First-principles data

the gas-phase ligand exchange NbCp(CO)4 + AlH3 → NbH(CO)4 + AlH2Cp | r²SCAN-D4//ωB97X-D3(BJ) (remark: not checked against measurements) | heat of reaction ΔH at 298 K: 213.9 kJ mol⁻¹
H2S oxidative addition at the (acac)Rh fragment to form (acac)RhH(SH) in the gas phase, acac: acetylacetonate | r²SCAN-D4//ωB97X-D3(BJ) (remark: the same calculation in ωB97M-V missed its lab check on transition metals' reaction enthalpies; a ground state's spin is unsure) | heat of reaction ΔH at 298 K: -203.6 kJ mol⁻¹
gas-phase protonolysis MoOCl4 + CH3C(O)OH → MoO(CH3C(O)O)Cl3 + HCl | r²SCAN-D4//ωB97X-D3(BJ) (remark: the same calculation in ωB97M-V missed its lab check on transition metals' reaction enthalpies) | heat of reaction ΔH at 298 K: -11.7 kJ mol⁻¹
the gas-phase protolysis WF6 + CH3SH → W(CH3S)F5 + HF | ωB97M-V//ωB97X-D3(BJ) (remark: this method missed its lab check on transition metals' reaction enthalpies) | heat of reaction ΔH at 298 K: 72.0 kJ mol⁻¹ | Gibbs free energy of the products relative to the reactants at 100 °C and 1 bar: 72.4 kJ mol⁻¹ | Gibbs free energy of the products relative to the reactants at 200 °C and 1 bar: 72.9 kJ mol⁻¹ | Gibbs free energy of the products relative to the reactants at 300 °C and 1 bar: 73.4 kJ mol⁻¹ | Gibbs free energy of the products relative to the reactants at 400 °C and 1 bar: 73.8 kJ mol⁻¹
the gas-phase protolysis AlH(CH3)2 + H2O2 → AlH(CH3)(OOH) + CH4 | PBE0-D3(BJ)//ωB97X-D3(BJ) | heat of reaction ΔH at 298 K: -148.3 kJ mol⁻¹
gas-phase reaction GeClI3 + HI → GeI4 + HCl | ωB97M-V//ωB97X-D3(BJ) | heat of reaction ΔH at 298 K: -8.5 kJ mol⁻¹ | Gibbs free energy of the products relative to the reactants at 100 °C and 1 bar: -1.7 kJ mol⁻¹ | Gibbs free energy of the products relative to the reactants at 200 °C and 1 bar: 0.6 kJ mol⁻¹ | Gibbs free energy of the products relative to the reactants at 300 °C and 1 bar: 2.9 kJ mol⁻¹ | Gibbs free energy of the products relative to the reactants at 400 °C and 1 bar: 5.3 kJ mol⁻¹
gas-phase protolysis Cu(hfac)(cod) + HCl → Cu(cod)Cl + Hhfac, Hhfac: hexafluoroacetylacetone (enol), cod: 1,5-cyclooctadiene, hfac: hexafluoroacetylacetonate | r²SCAN-D4//ωB97X-D3(BJ) (remark: the same calculation in ωB97M-V missed its lab check on transition metals' reaction enthalpies) | heat of reaction ΔH at 298 K: 33.0 kJ mol⁻¹
gas-phase reaction TaF5 + HBr → TaBrF4 + HF | PBE0-D3(BJ)//ωB97X-D3(BJ) (remark: the same calculation in ωB97M-V missed its lab check on transition metals' reaction enthalpies) | heat of reaction ΔH at 298 K: 29.1 kJ mol⁻¹
(EtCp)Rh(CO)2 + CH3CH2OH gas-phase protolysis to Rh(CH3CH2O)(CO)2 + EtCpH, EtCpH: 1-ethylcyclopentadiene | ωB97M-V//ωB97X-D3(BJ) (remark: this method missed its lab check on transition metals' reaction enthalpies) | heat of reaction ΔH at 298 K: 151.7 kJ mol⁻¹ | Gibbs free energy of the products relative to the reactants at 100 °C and 1 bar: 146.9 kJ mol⁻¹ | Gibbs free energy of the products relative to the reactants at 200 °C and 1 bar: 145.5 kJ mol⁻¹ | Gibbs free energy of the products relative to the reactants at 300 °C and 1 bar: 144.2 kJ mol⁻¹ | Gibbs free energy of the products relative to the reactants at 400 °C and 1 bar: 142.8 kJ mol⁻¹
the gas-phase protolysis NbBr5 + CH3CH(CH3)OH → Nb(CH3CH(CH3)O)Br4 + HBr | r²SCAN-D4//ωB97X-D3(BJ) (remark: the same calculation in ωB97M-V missed its lab check on transition metals' reaction enthalpies) | heat of reaction ΔH at 298 K: -46.5 kJ mol⁻¹
the gas-phase ligand exchange GaH(CH3)2 + BH3 → GaH2(CH3) + BH2CH3 | ωB97M-V//ωB97X-D3(BJ) (remark: not checked against measurements) | heat of reaction ΔH at 298 K: -24.2 kJ mol⁻¹ | Gibbs free energy of the products relative to the reactants at 100 °C and 1 bar: -30.8 kJ mol⁻¹ | Gibbs free energy of the products relative to the reactants at 200 °C and 1 bar: -32.9 kJ mol⁻¹ | Gibbs free energy of the products relative to the reactants at 300 °C and 1 bar: -35.0 kJ mol⁻¹ | Gibbs free energy of the products relative to the reactants at 400 °C and 1 bar: -37.1 kJ mol⁻¹
gas-phase ligand exchange Rh(acac)(cod) + AlI3 → Rh(cod)I + Al(acac)I2, acac: acetylacetonate, cod: 1,5-cyclooctadiene | PW6B95-D3(BJ)//ωB97X-D3(BJ) (remark: not checked against measurements) | heat of reaction ΔH at 298 K: -116.5 kJ mol⁻¹
InF3 + BBr3 → InBrF2 + BBr2F (gas-phase ligand exchange) | CCSD(T)//ωB97X-D3(BJ) (remark: not checked against measurements) | heat of reaction ΔH at 298 K: -147.8 kJ mol⁻¹
gas-phase reaction Ga(CH3)I2 + HI → GaI3 + CH4 | r²SCAN-D4//ωB97X-D3(BJ) | heat of reaction ΔH at 298 K: -123.4 kJ mol⁻¹
the gas-phase protolysis Pt(CH3)3Cp + HI → Pt(CH3)3I + CpH | PW6B95-D3(BJ)//ωB97X-D3(BJ) (remark: the same calculation in ωB97M-V missed its lab check on transition metals' reaction enthalpies) | heat of reaction ΔH at 298 K: 9.3 kJ mol⁻¹
gas-phase reaction VCl4 + CH3OH → V(CH3O)Cl3 + HCl | ωB97M-V//ωB97X-D3(BJ) (remark: this method missed its lab check on transition metals' reaction enthalpies) | heat of reaction ΔH at 298 K: -25.9 kJ mol⁻¹ | Gibbs free energy of the products relative to the reactants at 100 °C and 1 bar: -26.3 kJ mol⁻¹ | Gibbs free energy of the products relative to the reactants at 200 °C and 1 bar: -26.2 kJ mol⁻¹ | Gibbs free energy of the products relative to the reactants at 300 °C and 1 bar: -26.1 kJ mol⁻¹ | Gibbs free energy of the products relative to the reactants at 400 °C and 1 bar: -26.2 kJ mol⁻¹
the gas-phase reaction CH3CH2N(CH3)CH3 → N(CH3)2 + C2H5 | rev-vdW-DF2//PBE0-D3(BJ) | ΔH_rxn at 298 K: 315.3 kJ mol⁻¹
Cu(dmap)2 + OH → Cu(CH3N(CH2)CH2CH(CH3)O)(dmap) + H2O (gas-phase abstraction), dmap: 1-dimethylamino-2-propoxide | r²SCAN-D4//ωB97X-D3(BJ) (remark: the same calculation in ωB97M-V missed its lab check on transition metals' reaction enthalpies) | heat of reaction ΔH at 298 K: -205.3 kJ mol⁻¹
TaH2Cl3 + BH3 → TaH3Cl2 + BH2Cl (gas-phase ligand exchange) | PW6B95-D3(BJ)//ωB97X-D3(BJ) (remark: not checked against measurements) | heat of reaction ΔH at 298 K: 53.2 kJ mol⁻¹
SnCl2 + SiH2Cl2 → SnHCl + SiHCl3 (gas-phase ligand exchange) | ωB97M-V//ωB97X-D3(BJ) (remark: not checked against measurements) | heat of reaction ΔH at 298 K: 51.8 kJ mol⁻¹ | Gibbs free energy of the products relative to the reactants at 100 °C and 1 bar: 53.2 kJ mol⁻¹ | Gibbs free energy of the products relative to the reactants at 200 °C and 1 bar: 53.4 kJ mol⁻¹ | Gibbs free energy of the products relative to the reactants at 300 °C and 1 bar: 53.5 kJ mol⁻¹ | Gibbs free energy of the products relative to the reactants at 400 °C and 1 bar: 53.6 kJ mol⁻¹
gas-phase reaction MoHCl4 + H2 → MoH2Cl3 + HCl | ωB97M-V//ωB97X-D3(BJ) (remark: this method missed its lab check on transition metals' reaction enthalpies) | heat of reaction ΔH at 298 K: 25.6 kJ mol⁻¹ | Gibbs free energy of the products relative to the reactants at 100 °C and 1 bar: 11.3 kJ mol⁻¹ | Gibbs free energy of the products relative to the reactants at 200 °C and 1 bar: 7.5 kJ mol⁻¹ | Gibbs free energy of the products relative to the reactants at 300 °C and 1 bar: 3.7 kJ mol⁻¹ | Gibbs free energy of the products relative to the reactants at 400 °C and 1 bar: 0.1 kJ mol⁻¹
gas-phase abstraction from the aluminum complex Al(N(CH3)2)3 by Cl, yielding Al(CH3NCH2)(N(CH3)2)2 and HCl | ωB97M-V//ωB97X-D3(BJ) | heat of reaction ΔH at 298 K: -54.4 kJ mol⁻¹ | Gibbs free energy of the products relative to the reactants at 100 °C and 1 bar: -71.0 kJ mol⁻¹ | Gibbs free energy of the products relative to the reactants at 200 °C and 1 bar: -75.8 kJ mol⁻¹ | Gibbs free energy of the products relative to the reactants at 300 °C and 1 bar: -80.7 kJ mol⁻¹ | Gibbs free energy of the products relative to the reactants at 400 °C and 1 bar: -85.7 kJ mol⁻¹
the gas-phase abstraction Pt(CH3)2(cod) + NH2 → Pt(CH2)(CH3)(cod) + NH3, cod: 1,5-cyclooctadiene | ωB97M-V//ωB97X-D3(BJ) (remark: this method missed its lab check on transition metals' reaction enthalpies) | heat of reaction ΔH at 298 K: -42.2 kJ mol⁻¹ | Gibbs free energy of the products relative to the reactants at 100 °C and 1 bar: -44.2 kJ mol⁻¹ | Gibbs free energy of the products relative to the reactants at 200 °C and 1 bar: -44.9 kJ mol⁻¹ | Gibbs free energy of the products relative to the reactants at 300 °C and 1 bar: -45.6 kJ mol⁻¹ | Gibbs free energy of the products relative to the reactants at 400 °C and 1 bar: -46.3 kJ mol⁻¹
gas-phase reaction SiH2Cl2 + CH3SH → SiHCl2SCH3 + H2 | ωB97M-V//ωB97X-D3(BJ) | heat of reaction ΔH at 298 K: -52.9 kJ mol⁻¹ | Gibbs free energy of the products relative to the reactants at 100 °C and 1 bar: -36.6 kJ mol⁻¹ | Gibbs free energy of the products relative to the reactants at 200 °C and 1 bar: -32.2 kJ mol⁻¹ | Gibbs free energy of the products relative to the reactants at 300 °C and 1 bar: -28.2 kJ mol⁻¹ | Gibbs free energy of the products relative to the reactants at 400 °C and 1 bar: -24.4 kJ mol⁻¹